formula & case & functional & remark & result \\
\hline
LaF$_3$(0001) surface & ligand transfer F* + Al(CH3)3 → CH3* + AlF(CH3)2, which hands CH3 to a top La atom (originally bonded to 9 F; already with 1 CH3 in place of as many F), simulation cell with a 1.33 nm² cross-section parallel to the surface & ωB97M-V//r2SCAN+rVV10 & not checked against measurements & adsorption energy before reaction (negative if bound) -1.53 eV; ΔE$_{rxn}$ (separated reactants → adsorbed products, before desorption) -0.18 eV \\
germanium (100) surface in the 2×1 reconstruction with one iodine atom at each end of every dimer & etch step (*Ge)2(*GeI)GeI + HI(g) → (*Ge)(*GeI)GeI2 + *GeH (HI breaking the Ge-Ge back bond), computational cell spanning 1.28 nm² in the surface plane & rev-vdW-DF2//r2SCAN+rVV10 & not checked against measurements & reactant adsorption energy (negative if bound) -0.22 eV; product energy minus the sum of the isolated reactant energies 0.80 eV; energy of reaction from isolated reactants to product at the most favorable site sampled 0.64 eV \\
(111)-oriented Si surface capped with H atoms & reaction Cl(g) + H* → HCl(g) (abstraction by a radical) at a surface Si atom, calculated in a cell of 1.15 square nanometers & HSE06-D3(BJ)//r2SCAN+rVV10 & not checked against measurements; other bonds change too; the surface has already gained unpaired spins & reactant adsorption energy (negative if bound) -1.58 eV \\
otherwise bare β2(2×4)-reconstructed InAs(001) surface & reaction H2(g) + CH3* → H* + CH4(g) (exchange with a surface group; the molecule's H atom bonds to the surface group's C atom, and the rest of the molecule stays on the surface) at a surface In atom at the trench's edge, H adsorbed on a neighbouring As atom, 2.96 nm² slab cell & r2SCAN+rVV10 & not checked against measurements & adsorption energy before reaction (negative if bound) -0.09 eV; overall reaction energy, from separated reactants to separated products 0.06 eV; reaction energy from separated reactants to separated products, best site found -0.37 eV; ΔE$_{rxn}$ from the separated reactants to the adsorbed products, prior to desorption -0.20 eV; desorption energy E$_{des}$ (gaseous product) 0.25 eV \\
Cl-terminated m-HfO$_2$(-111) (9.2 Cl nm⁻²) & ligand transfer Cl* + SiI(CH3)3 → I* + SiCl(CH3)3, which hands I to a top Hf atom (originally bonded to 4 O and 3 Cl), simulation cell with a 1.31 nm² cross-section parallel to the surface & rev-vdW-DF2//r2SCAN+rVV10 & not checked against measurements; includes the strain of a crowded layer & adsorption energy before reaction (negative if bound) -0.38 eV \\
clean (110) face of GaAs & reaction H2S(g) → SH* + H* (dissociative adsorption; SH goes to the Ga atom and H to the As atom) at two bonded surface atoms (bare Ga and bare As), cell cross-section 1.35 nm² parallel to the surface & HSE06-D3(BJ)//r2SCAN+rVV10 & not checked against measurements & adsorption energy before reaction (negative if bound) -0.96 eV; reaction energy with the separated reactants as the zero of energy, to the product -1.05 eV \\
GaN(0001), with three F for every four top Ga atoms & ligand transfer F* + AlCl(CH3)2 → CH3* + AlFCl(CH3), which hands CH3 to a top Ga atom (originally bonded to 3 N and 3 F), 1.40 nm² cell & r2SCAN+rVV10 & not checked against measurements; other bonds change too; the polar slab has an unscreened field & adsorption energy before reaction (negative if bound) -3.16 eV; net reaction energy including product desorption, relative to the separated reactants -0.82 eV; desorption energy of the product molecule 3.65 eV \\
bixbyite In$_2$O$_3$(111) with a bridging hydroxyl coverage of 3.4 OH/nm² & reaction O-SnBr3* + H2O → O-SnBr2(OH)* + HBr (co-reactant's ligand exchange; following O-H* + SnBr4 → O-SnBr3* + HBr; the grafted Sn is bonded to one O and one OH of the surface), cell cross-section 1.78 nm² parallel to the surface & HSE06-D3(BJ)//r2SCAN+rVV10 & not checked against measurements & adsorption energy before reaction (negative if bound) -1.02 eV; overall reaction energy, from separated reactants to separated products 0.83 eV; ΔE$_{rxn}$ from the separated reactants to the adsorbed products, prior to desorption 0.46 eV; desorption energy E$_{des}$ (gaseous product) 0.38 eV \\
α-cristobalite SiO2(101) with 4.9 single silanols per nm² & reaction O-H* + Si3H8 → O-SiH2(SiH3)* + SiH4 (first ligand exchange), 1.63 nm² cell & HSE06-D3(BJ)//r2SCAN+rVV10 with a ωB97M-V cluster correction & not checked against measurements & reactant adsorption energy (negative if bound) -0.58 eV; energy of the separated products relative to the separated reactants -1.17 eV; energy of the adsorbed products relative to the separated reactants, prior to desorption -1.44 eV; desorption energy of the gaseous byproduct 0.26 eV \\
silicon (100) surface in the 2×1 reconstruction with one chlorine atom at each end of every dimer & etch step (*Si)2(*SiCl)SiCl + ClF(g) → (*Si)2SiClF + *SiCl2 (ClF breaking the Si-Si dimer bond), computational cell spanning 1.18 nm² in the surface plane & r2SCAN+rVV10 & not checked against measurements & reactant adsorption energy (negative if bound) -0.21 eV; energy of reaction from isolated reactants to product at the most favorable site sampled -3.99 eV \\
SnF$_4$(001) surface & ligand transfer F* + HCl → Cl* + HF, which hands Cl to a top Sn atom (originally bonded to 6 F), simulation cell with a 1.65 nm² cross-section parallel to the surface & RPBE//r2SCAN+rVV10 & not checked against measurements & adsorption energy before reaction (negative if bound) 0.18 eV; net reaction energy including product desorption, relative to the separated reactants -0.20 eV \\
pristine Ti(0001) surface & reaction ZnEt2 → ZnEt* + Et* (dissociative adsorption), cell cross-section 1.19 nm² parallel to the surface & RPBE//r2SCAN+rVV10 & not checked against measurements; its electronic state is in doubt; may bind too weakly, as it quenches the slab's magnetism in r2SCAN+rVV10; r2SCAN+rVV10's magnetism here may be an artefact & adsorption energy before reaction (negative if bound) -0.89 eV \\